First-principles data

At the r2SCAN + spin-orbit coupling level, hole carriers in CaCuScTe2Se in Cmcm, orthorhombic (remark: The undoped crystal's own electrons and holes change the coefficient by 10 μV/K or more up to 10¹⁸ per cm³ at 600 K and up to 10¹⁹ at 900 K, and the second set's often at heavier doping and lower temperature too. Those values hang on the gap, and on giving electrons and holes the same relaxation time. r2SCAN usually makes a gap too narrow. HSE06 gives these bands a gap of 0.84 eV) shows a Seebeck coefficient at room temperature and a carrier concentration of 1e+18 cm⁻³ of 379 μV/K, a Seebeck coefficient at room temperature and a carrier concentration of 1e+19 cm⁻³ of 198 μV/K, a Seebeck coefficient at room temperature and a carrier concentration of 1e+20 cm⁻³ of 88 μV/K and a Seebeck coefficient at room temperature and a carrier concentration of 1e+21 cm⁻³ of 28 μV/K. According to r2SCAN + spin-orbit coupling, hole carriers in Ge2TeSe in Pmc21, orthorhombic (remark: The undoped crystal's own electrons and holes change the coefficient by 10 μV/K or more up to 10¹⁹ per cm³ at 600 K and up to 10²⁰ at 900 K, and the second set's often at heavier doping and lower temperature too. Those values hang on the gap, and on giving electrons and holes the same relaxation time. r2SCAN usually makes a gap too narrow. HSE06 gives these bands a gap of 0.36 eV) has a Seebeck coefficient at room temperature and a carrier concentration of 1e+18 cm⁻³ of 476 μV/K, a Seebeck coefficient at room temperature and a carrier concentration of 1e+19 cm⁻³ of 297 μV/K, a Seebeck coefficient at room temperature and a carrier concentration of 1e+20 cm⁻³ of 143 μV/K and a Seebeck coefficient at room temperature and a carrier concentration of 1e+21 cm⁻³ of 45 μV/K. At the HSE06 + spin-orbit coupling level, holes in LaAsO4 in I41/a (remark: The holes are so heavy that they may hop rather than move in bands, which the calculation assumes) shows a Seebeck coefficient at room temperature and a carrier concentration of 1e+18 cm⁻³ of 794 μV/K, a Seebeck coefficient at room temperature and a carrier concentration of 1e+19 cm⁻³ of 596 μV/K, a Seebeck coefficient at room temperature and a carrier concentration of 1e+20 cm⁻³ of 399 μV/K and a Seebeck coefficient at room temperature and a carrier concentration of 1e+21 cm⁻³ of 213 μV/K. According to r2SCAN + spin-orbit coupling, CB electrons in ZnInAsSe in R3m, rhombohedral (remark: The undoped crystal's own electrons and holes change the coefficient by 10 μV/K or more up to 10¹⁸ per cm³ at 900 K, and the second set's often at heavier doping and lower temperature too. Those values hang on the gap, and on giving electrons and holes the same relaxation time. r2SCAN usually makes a gap too narrow. HSE06 gives these bands a gap of 0.90 eV) has a Seebeck coefficient at room temperature and a carrier concentration of 1e+18 cm⁻³ of -167 μV/K and a Seebeck coefficient at room temperature and a carrier concentration of 1e+19 cm⁻³ of -54 μV/K. At the HSE06 + spin-orbit coupling level, hole carriers in CeTi2O6 in C2/c, monoclinic shows a Seebeck coefficient at room temperature and a carrier concentration of 1e+18 cm⁻³ of 709 μV/K, a Seebeck coefficient at room temperature and a carrier concentration of 1e+19 cm⁻³ of 511 μV/K, a Seebeck coefficient at room temperature and a carrier concentration of 1e+20 cm⁻³ of 318 μV/K and a Seebeck coefficient at room temperature and a carrier concentration of 1e+21 cm⁻³ of 150 μV/K. At the r2SCAN + spin-orbit coupling level, CB electrons in Ba2As6O11 in P1, triclinic shows a Seebeck coefficient at room temperature and a carrier concentration of 1e+18 cm⁻³ of -695 μV/K, a Seebeck coefficient at room temperature and a carrier concentration of 1e+19 cm⁻³ of -497 μV/K, a Seebeck coefficient at room temperature and a carrier concentration of 1e+20 cm⁻³ of -298 μV/K and a Seebeck coefficient at room temperature and a carrier concentration of 1e+21 cm⁻³ of -101 μV/K. At the HSE06 + spin-orbit coupling level, hole carriers in AsSeS in P21, monoclinic shows a Seebeck coefficient at room temperature and a carrier concentration of 1e+18 cm⁻³ of 514 μV/K, a Seebeck coefficient at room temperature and a carrier concentration of 1e+19 cm⁻³ of 321 μV/K, a Seebeck coefficient at room temperature and a carrier concentration of 1e+20 cm⁻³ of 163 μV/K and a Seebeck coefficient at room temperature and a carrier concentration of 1e+21 cm⁻³ of 56 μV/K. At the r2SCAN + spin-orbit coupling level, electrons in CaCdGe in P-62m (remark: The undoped crystal's own electrons and holes change the coefficient by 10 μV/K or more up to 10²⁰ per cm³ at 300 K, up to 10²⁰ at 600 K and up to 10²⁰ at 900 K, and the second set's often at heavier doping and lower temperature too. Those values hang on the overlap, and on giving electrons and holes the same relaxation time. r2SCAN can close a real gap. HSE06 gives these bands no gap) shows a Seebeck coefficient at room temperature and a carrier concentration of 1e+18 cm⁻³ of -22 μV/K, a Seebeck coefficient at room temperature and a carrier concentration of 1e+19 cm⁻³ of -25 μV/K, a Seebeck coefficient at room temperature and a carrier concentration of 1e+20 cm⁻³ of -64 μV/K and a Seebeck coefficient at room temperature and a carrier concentration of 1e+21 cm⁻³ of -50 μV/K. At the HSE06 + spin-orbit coupling level, hole carriers in AlTaS4 in P2/m, monoclinic shows a Seebeck coefficient at room temperature and a carrier concentration of 1e+18 cm⁻³ of 471 μV/K, a Seebeck coefficient at room temperature and a carrier concentration of 1e+19 cm⁻³ of 280 μV/K, a Seebeck coefficient at room temperature and a carrier concentration of 1e+20 cm⁻³ of 133 μV/K and a Seebeck coefficient at room temperature and a carrier concentration of 1e+21 cm⁻³ of 58 μV/K. According to r2SCAN + spin-orbit coupling, hole carriers in Ti(PO4)F in C2/c, monoclinic has a Seebeck coefficient at room temperature and a carrier concentration of 1e+18 cm⁻³ of 750 μV/K, a Seebeck coefficient at room temperature and a carrier concentration of 1e+19 cm⁻³ of 552 μV/K, a Seebeck coefficient at room temperature and a carrier concentration of 1e+20 cm⁻³ of 356 μV/K and a Seebeck coefficient at room temperature and a carrier concentration of 1e+21 cm⁻³ of 172 μV/K. At the HSE06 + spin-orbit coupling level, hole carriers in cadmium(II) oxide in Fm-3m, cubic shows a Seebeck coefficient at room temperature and a carrier concentration of 1e+18 cm⁻³ of 758 μV/K, a Seebeck coefficient at room temperature and a carrier concentration of 1e+19 cm⁻³ of 560 μV/K, a Seebeck coefficient at room temperature and a carrier concentration of 1e+20 cm⁻³ of 364 μV/K and a Seebeck coefficient at room temperature and a carrier concentration of 1e+21 cm⁻³ of 180 μV/K. According to HSE06 + spin-orbit coupling, CB electrons in WAl5 in P6322, hexagonal has a Seebeck coefficient at room temperature and a carrier concentration of 1e+18 cm⁻³ of 0 μV/K, a Seebeck coefficient at room temperature and a carrier concentration of 1e+19 cm⁻³ of 0 μV/K, a Seebeck coefficient at room temperature and a carrier concentration of 1e+20 cm⁻³ of 0 μV/K and a Seebeck coefficient at room temperature and a carrier concentration of 1e+21 cm⁻³ of -2 μV/K. At the HSE06 + spin-orbit coupling level, hole carriers in chalcopyrite silver gallium diselenide shows a Seebeck coefficient at room temperature and a carrier concentration of 1e+18 cm⁻³ of 436 μV/K, a Seebeck coefficient at room temperature and a carrier concentration of 1e+19 cm⁻³ of 250 μV/K, a Seebeck coefficient at room temperature and a carrier concentration of 1e+20 cm⁻³ of 118 μV/K and a Seebeck coefficient at room temperature and a carrier concentration of 1e+21 cm⁻³ of 56 μV/K. According to r2SCAN + spin-orbit coupling, electrons in Sc2TiO5 in Cmcm has a Seebeck coefficient at room temperature and a carrier concentration of 1e+18 cm⁻³ of -753 μV/K, a Seebeck coefficient at room temperature and a carrier concentration of 1e+19 cm⁻³ of -555 μV/K, a Seebeck coefficient at room temperature and a carrier concentration of 1e+20 cm⁻³ of -358 μV/K and a Seebeck coefficient at room temperature and a carrier concentration of 1e+21 cm⁻³ of -173 μV/K. According to r2SCAN + spin-orbit coupling, holes in ZnGaAsS in R3m has a Seebeck coefficient at room temperature and a carrier concentration of 1e+18 cm⁻³ of 371 μV/K, a Seebeck coefficient at room temperature and a carrier concentration of 1e+19 cm⁻³ of 192 μV/K, a Seebeck coefficient at room temperature and a carrier concentration of 1e+20 cm⁻³ of 90 μV/K and a Seebeck coefficient at room temperature and a carrier concentration of 1e+21 cm⁻³ of 34 μV/K. At the r2SCAN + spin-orbit coupling level, CB electrons in Ba3Ti2O7 in I4/mmm, tetragonal shows a Seebeck coefficient at room temperature and a carrier concentration of 1e+18 cm⁻³ of -533 μV/K, a Seebeck coefficient at room temperature and a carrier concentration of 1e+19 cm⁻³ of -336 μV/K, a Seebeck coefficient at room temperature and a carrier concentration of 1e+20 cm⁻³ of -154 μV/K and a Seebeck coefficient at room temperature and a carrier concentration of 1e+21 cm⁻³ of -28 μV/K. According to HSE06 + spin-orbit coupling, holes in NO3Br in P212121 has a Seebeck coefficient at room temperature and a carrier concentration of 1e+18 cm⁻³ of 578 μV/K, a Seebeck coefficient at room temperature and a carrier concentration of 1e+19 cm⁻³ of 381 μV/K, a Seebeck coefficient at room temperature and a carrier concentration of 1e+20 cm⁻³ of 194 μV/K and a Seebeck coefficient at room temperature and a carrier concentration of 1e+21 cm⁻³ of 68 μV/K. At the HSE06 + spin-orbit coupling level, CB electrons in dicesium disulfide in Immm, orthorhombic shows a Seebeck coefficient at room temperature and a carrier concentration of 1e+18 cm⁻³ of -495 μV/K, a Seebeck coefficient at room temperature and a carrier concentration of 1e+19 cm⁻³ of -299 μV/K, a Seebeck coefficient at room temperature and a carrier concentration of 1e+20 cm⁻³ of -125 μV/K and a Seebeck coefficient at room temperature and a carrier concentration of 1e+21 cm⁻³ of -32 μV/K. At the r2SCAN + spin-orbit coupling level, CB electrons in NbSe2Br2 in P-1, triclinic (remark: The undoped crystal's own electrons and holes change the coefficient by 10 μV/K or more up to 10¹⁸ per cm³ at 900 K, and the second set's often at heavier doping and lower temperature too. Those values hang on the gap, and on giving electrons and holes the same relaxation time. r2SCAN usually makes a gap too narrow. HSE06 gives these bands a gap of 1.84 eV) shows a Seebeck coefficient at room temperature and a carrier concentration of 1e+18 cm⁻³ of -616 μV/K, a Seebeck coefficient at room temperature and a carrier concentration of 1e+19 cm⁻³ of -418 μV/K, a Seebeck coefficient at room temperature and a carrier concentration of 1e+20 cm⁻³ of -225 μV/K and a Seebeck coefficient at room temperature and a carrier concentration of 1e+21 cm⁻³ of -76 μV/K. According to r2SCAN + spin-orbit coupling, CB electrons in C8H8Cl2N4Zn in Ccce, orthorhombic has a Seebeck coefficient at room temperature and a carrier concentration of 1e+18 cm⁻³ of -660 μV/K, a Seebeck coefficient at room temperature and a carrier concentration of 1e+19 cm⁻³ of -462 μV/K, a Seebeck coefficient at room temperature and a carrier concentration of 1e+20 cm⁻³ of -268 μV/K and a Seebeck coefficient at room temperature and a carrier concentration of 1e+21 cm⁻³ of -99 μV/K. According to HSE06 + spin-orbit coupling, hole carriers in trigonal potassium fluorogermanate (remark: The holes are so heavy that they may hop rather than move in bands, which the calculation assumes) has a Seebeck coefficient at room temperature and a carrier concentration of 1e+18 cm⁻³ of 887 μV/K, a Seebeck coefficient at room temperature and a carrier concentration of 1e+19 cm⁻³ of 689 μV/K, a Seebeck coefficient at room temperature and a carrier concentration of 1e+20 cm⁻³ of 490 μV/K and a Seebeck coefficient at room temperature and a carrier concentration of 1e+21 cm⁻³ of 292 μV/K. According to r2SCAN + spin-orbit coupling, holes in Ca2ZnAsN in P21/m (remark: The undoped crystal's own electrons and holes change the coefficient by 10 μV/K or more up to 10¹⁸ per cm³ at 900 K, and the second set's often at heavier doping and lower temperature too. Those values hang on the gap, and on giving electrons and holes the same relaxation time. r2SCAN usually makes a gap too narrow. HSE06 gives these bands a gap of 1.45 eV) has a Seebeck coefficient at room temperature and a carrier concentration of 1e+18 cm⁻³ of 411 μV/K, a Seebeck coefficient at room temperature and a carrier concentration of 1e+19 cm⁻³ of 221 μV/K, a Seebeck coefficient at room temperature and a carrier concentration of 1e+20 cm⁻³ of 80 μV/K and a Seebeck coefficient at room temperature and a carrier concentration of 1e+21 cm⁻³ of 19 μV/K. At the r2SCAN + spin-orbit coupling level, CB electrons in Na2Al(OH)4Cl in P4/nmm, tetragonal shows a Seebeck coefficient at room temperature and a carrier concentration of 1e+18 cm⁻³ of -395 μV/K, a Seebeck coefficient at room temperature and a carrier concentration of 1e+19 cm⁻³ of -205 μV/K and a Seebeck coefficient at room temperature and a carrier concentration of 1e+20 cm⁻³ of -64 μV/K. At the r2SCAN + spin-orbit coupling level, electrons in CuIn3Sb2Te2 in P-4m2 (remark: The undoped crystal's own electrons and holes change the coefficient by 10 μV/K or more up to 10¹⁸ per cm³ at 600 K and up to 10¹⁹ at 900 K, and the second set's often at heavier doping and lower temperature too. Those values hang on the gap, and on giving electrons and holes the same relaxation time. r2SCAN usually makes a gap too narrow) shows a Seebeck coefficient at room temperature and a carrier concentration of 1e+18 cm⁻³ of -76 μV/K and a Seebeck coefficient at room temperature and a carrier concentration of 1e+19 cm⁻³ of -65 μV/K. At the HSE06 + spin-orbit coupling level, CB electrons in yttrium mononitride in P63/mmc, hexagonal shows a Seebeck coefficient at room temperature and a carrier concentration of 1e+18 cm⁻³ of -439 μV/K, a Seebeck coefficient at room temperature and a carrier concentration of 1e+19 cm⁻³ of -246 μV/K, a Seebeck coefficient at room temperature and a carrier concentration of 1e+20 cm⁻³ of -88 μV/K and a Seebeck coefficient at room temperature and a carrier concentration of 1e+21 cm⁻³ of -21 μV/K. According to HSE06 + spin-orbit coupling, holes in NbVO5 in P4/nmm has a Seebeck coefficient at room temperature and a carrier concentration of 1e+18 cm⁻³ of 720 μV/K, a Seebeck coefficient at room temperature and a carrier concentration of 1e+19 cm⁻³ of 522 μV/K, a Seebeck coefficient at room temperature and a carrier concentration of 1e+20 cm⁻³ of 329 μV/K and a Seebeck coefficient at room temperature and a carrier concentration of 1e+21 cm⁻³ of 151 μV/K. According to HSE06 + spin-orbit coupling, holes in Sn4TeS3 in Pm has a Seebeck coefficient at room temperature and a carrier concentration of 1e+18 cm⁻³ of 466 μV/K, a Seebeck coefficient at room temperature and a carrier concentration of 1e+19 cm⁻³ of 267 μV/K and a Seebeck coefficient at room temperature and a carrier concentration of 1e+20 cm⁻³ of 77 μV/K. At the r2SCAN + spin-orbit coupling level, hole carriers in BiMg2GaO6 in R3, rhombohedral shows a Seebeck coefficient at room temperature and a carrier concentration of 1e+18 cm⁻³ of 754 μV/K, a Seebeck coefficient at room temperature and a carrier concentration of 1e+19 cm⁻³ of 556 μV/K, a Seebeck coefficient at room temperature and a carrier concentration of 1e+20 cm⁻³ of 359 μV/K and a Seebeck coefficient at room temperature and a carrier concentration of 1e+21 cm⁻³ of 176 μV/K. According to r2SCAN + spin-orbit coupling, CB electrons in GaSnF5 in C2/c, monoclinic has a Seebeck coefficient at room temperature and a carrier concentration of 1e+18 cm⁻³ of -521 μV/K, a Seebeck coefficient at room temperature and a carrier concentration of 1e+19 cm⁻³ of -325 μV/K, a Seebeck coefficient at room temperature and a carrier concentration of 1e+20 cm⁻³ of -150 μV/K and a Seebeck coefficient at room temperature and a carrier concentration of 1e+21 cm⁻³ of -56 μV/K. At the r2SCAN + spin-orbit coupling level, holes in Ge4Te3Se in R3m (remark: The undoped crystal's own electrons and holes change the coefficient by 10 μV/K or more up to 10¹⁹ per cm³ at 600 K and up to 10²⁰ at 900 K, and the second set's often at heavier doping and lower temperature too. Those values hang on the gap, and on giving electrons and holes the same relaxation time. r2SCAN usually makes a gap too narrow. HSE06 gives these bands a gap of 0.42 eV) shows a Seebeck coefficient at room temperature and a carrier concentration of 1e+18 cm⁻³ of 495 μV/K, a Seebeck coefficient at room temperature and a carrier concentration of 1e+19 cm⁻³ of 306 μV/K, a Seebeck coefficient at room temperature and a carrier concentration of 1e+20 cm⁻³ of 135 μV/K and a Seebeck coefficient at room temperature and a carrier concentration of 1e+21 cm⁻³ of 34 μV/K. At the HSE06 + spin-orbit coupling level, hole carriers in thallium(I) periodate in I41/a, tetragonal shows a Seebeck coefficient at room temperature and a carrier concentration of 1e+18 cm⁻³ of 754 μV/K, a Seebeck coefficient at room temperature and a carrier concentration of 1e+19 cm⁻³ of 556 μV/K, a Seebeck coefficient at room temperature and a carrier concentration of 1e+20 cm⁻³ of 357 μV/K and a Seebeck coefficient at room temperature and a carrier concentration of 1e+21 cm⁻³ of 154 μV/K. According to HSE06 + spin-orbit coupling, holes in Cs4CaMg3F12 in R-3m (remark: The holes are so heavy that they may hop rather than move in bands, which the calculation assumes) has a Seebeck coefficient at room temperature and a carrier concentration of 1e+18 cm⁻³ of 801 μV/K, a Seebeck coefficient at room temperature and a carrier concentration of 1e+19 cm⁻³ of 603 μV/K, a Seebeck coefficient at room temperature and a carrier concentration of 1e+20 cm⁻³ of 404 μV/K and a Seebeck coefficient at room temperature and a carrier concentration of 1e+21 cm⁻³ of 201 μV/K.